Calculated properties

Calculations on H$_{3}$Si–F bond activation via AlF insertion with CCSD(T) (Psi4, basis: cc-pV(T+d)Z) yield an insertion TS energy relative to isolated reactants of 77.86 kJ/mol.
With r²SCAN (VASP, free layers: 3, k points: 12, layers: 7), we obtain for O adsorbed on monolayer W on Mo(110) an E$_{ads}$(O) at 1/4 ML of -4.21 eV and a work-function change Δφ at 1/4 monolayer of -0.05 eV.
Calculations on Si migration along O-Si⁴⁺-O in amorphous SiO$_{2}$ containing an oxygen vacancy (around site 9, Si-O-Si angles 118° and 126°) with r²SCAN (CP2K, relaxed) yield an E$_{f}$ (relative to the atom in c-Si) of 5.78 eV.
With BEEF-vdW (VASP, free layers: 2, k points: 12, layers: 4), we obtain for the O-covered Hf–Nb–Hf(0001) surface an E$_{ads}$(O) at 1/4 ML of -6.15 eV.
Calculations on a Σ3(112) grain boundary in Ir with S in hole 1 with LDA (CP2K, unrelaxed, basis: double-ζ polarised, transmission mesh ang: 130) yield a specific grain boundary resistance of 0.647 fΩ m².
With r²SCAN (our DFT code, on a learned potential's structure), we obtain for Ru (11$\bar{2}$1) GB with O_i (site 1) + C_Ru (loose site) + S_Ru (tight site) a specific grain boundary resistance of 1.241 fΩ m².
Calculations on oxygen on Co(0001), after 100 L of O2 at 250 K with kinetic Monte Carlo on BEEF-vdW (Quantum ESPRESSO, lattice side: 18, runs: 8) yield a coverage of adsorbed oxygen of 0.33 ML.
With HSE06 (CP2K, on relaxed structures, arrangements: 3), we obtain for hydrogen diffusing via Si⁰-Si¹⁺-O at a thick interface between (001) silicon and SiO$_{2}$ (structure H, entry no. 29, 2.36 Å Si-Si bond, 145° Si-O-Si angle) an E$_{f}$ (relative to the atom in c-Si) of 0 eV.
Calculations on O adsorbed on monolayer Pd on Pt(111) after exposure to 10 L of O$_{2}$ at 450 K with kinetic Monte Carlo on r²SCAN (VASP) yield a coverage of adsorbed oxygen of 0.12 ML.
With r²SCAN (CP2K, relaxed, arrangements: 3), we obtain for Si(111)/SiO$_{2}$ interfacial S jump (path Si⁰-Si³⁺-O, model E, entry no. 33, r(Si-Si) = 2.43 Å, θ(Si-O-Si) = 131°) an E$_{final}$ − E$_{initial}$ for the jump of 3.90 eV.
With HSE06 (CP2K, on a learned potential's structure), we obtain for the Si⁰–Si²⁺–O migration pathway for carbon at the interface of (001)-oriented silicon with SiO$_{2}$ (model B, entry 38: Si–Si = 2.33 Å, Si–O–Si = 147°) an E$_{m}$ of 2.68 eV.
With HSE06 (VASP, on relaxed structures, arrangements: 3, test path: True), we obtain for As migration along the O–Ge–O path (Ge substituting for Si⁴⁺) at the Si(001)/SiO$_{2}$ interface (model A, around site 28, Si–O–Si angles of 148° and 148°) an E$_{m}$ of 0.89 eV.
Calculations on Cl$_{3}$Si–Cl bond activation via SiH$_{2}$ insertion with CCSD(T) (Psi4, basis: cc-pV(T+d)Z) yield an overall reaction energy of -212.44 kJ/mol.
With r2SCAN, we obtain for boron replacing silicon at site 1 (surrounded by 2 Ge and 2 Si) in atomic layer 1 of sample 2 of an amorphous Ti$_{0.33}$(Si,Ge)0.67 contact on Si$_{0.5}$Ge$_{0.5}$ a dopant-induced volume change ΔV of -10.1 Å³, an energy remaining after the dopant is removed of -0.00087 eV and an absolute residual ΔV after dopant removal of 0.12 Å³.
Calculations on the B-on-Si defect in atomic layer 3 (site 2, next to 4 Si atoms) of the Si/amorphous Hf$_{0.50}$Si$_{0.50}$ junction, sample 1 with a tunnelling model on HSE06+SOC yield a log₁₀ of contact resistivity ρ$_{c}$ in Ω-cm² of -9.18.
With PET-MAD (a learned potential), we obtain for Mo Σ11(113) GB + O_i (site 1) + S_i (site 3) + Mo vacancy (loose site) an E$_{seg}$ per defect of -1.37 eV and a volume expansion per unit boundary area of 1.32 Å.